Simulation summary

MgNi3PdAg4 [Imm2]
functional: SevenNet-l3i5 (machine-learned potential)
bulk modulus K: 120 GPa

ordered Sn0.3125Ge0.25Si0.4375 [Pm]
functional: DFT-PBEsol
bulk modulus K: 63 GPa

Ga2Al10As7PSb4 [Cm]
functional: PET-MAD-S 1.6 (machine-learned potential)
bulk modulus K: 62 GPa

IrPt2AgO6 [R3]
functional: DFT-r2SCAN
bulk modulus K: 174 GPa

MgPd3Cu2 [P-3m1]
functional: PET-MAD-S 1.6 (machine-learned potential)
bulk modulus K: 124 GPa

ordered Zr0.5Ti1.5NbSb [I4mm]
functional: PET-OMat-S (machine-learned potential)
bulk modulus K: 120 GPa

ordered Rb0.5K0.5ClF6 [R-3]
functional: PET-MAD-S 1.6 (machine-learned potential)
bulk modulus K: 20 GPa

Ta4Mo [I4/m]
functional: EAM (force field)
bulk modulus K: 205 GPa

BeSiAs2 [Pmn21]
functional: SOGGA11
bulk modulus K: 84 GPa

Ac2S2Te [P-3m1]
functional: PET-MAD-S 1.6+D3(BJ) (machine-learned potential)
bulk modulus K: 48 GPa

Y5Zn [P4/mmm]
functional: PET-OMAD-S (machine-learned potential)
bulk modulus K: 41 GPa

In3Ga4Ge2 [P-62m]
functional: DFT-PBEsol
bulk modulus K: 59 GPa

La2Y2Sb3Bi [I4/mmm]
functional: MACE-MPA-0 (machine-learned potential)
bulk modulus K: 52 GPa

Cu2SiTe3 [Fdd2]
functional: PET-OMat-S+D3(BJ) (machine-learned potential)
bulk modulus K: 59 GPa

Mn3SiGe [R-3m]
functional: PET-OMat-S (machine-learned potential)
bulk modulus K: 135 GPa

KNa2Au3AsP [R3m]
functional: PET-OMAD-S+D3(BJ) (machine-learned potential)
bulk modulus K: 42 GPa

Ta4PtNi [P4/mcc]
functional: EAM (force field)
bulk modulus K: 168 GPa

MgHg4STe2Se2 [Pm]
functional: PET-MAD-S 1.6 (machine-learned potential)
bulk modulus K: 43 GPa

Cs2SnCl2At2 [I4/mmm]
functional: DFT-PBEsol
bulk modulus K: 15 GPa

Ta3Se12I [P4/mnc]
functional: PET-OMat-S (machine-learned potential)
bulk modulus K: 14 GPa

ordered CsPbI2.25Br0.75 [Pm]
functional: PET-MAD-S 1.6 (machine-learned potential)
bulk modulus K: 13 GPa

In6GaN7 [I-4m2]
functional: DFT-PBEsol
bulk modulus K: 141 GPa

MgHf4Zr5 [P4/mmm]
functional: MACE-MPA-0 (machine-learned potential)
bulk modulus K: 78 GPa

Nb5Mo4Cu [P4/mmm]
functional: DFT-PBEsol
bulk modulus K: 219 GPa

Ra2TeF2 [I4/mmm]
functional: PET-MAD-S 1.6 (machine-learned potential)
bulk modulus K: 25 GPa

MgNb2Ir3 [P4/mmm]
functional: PET-OMAD-S (machine-learned potential)
bulk modulus K: 201 GPa

AuGaTe2 [I-42d]
functional: PET-OMat-S+D3(BJ) (machine-learned potential)
bulk modulus K: 53 GPa

ordered WTe1.5S0.5 [Cm]
functional: rVV10
bulk modulus K: 42 GPa

Fe3Co5 [P3m1]
functional: DFT-PBEsol
bulk modulus K: 228 GPa

MgZr2As2 [P4/mbm]
functional: DFT-PBEsol
bulk modulus K: 111 GPa

ZrInTe [I4/mmm]
functional: DFT-PBEsol
bulk modulus K: 91 GPa

Zr3Ti3CoS2 [P-62m]
functional: MACE-MPA-0 (machine-learned potential)
bulk modulus K: 152 GPa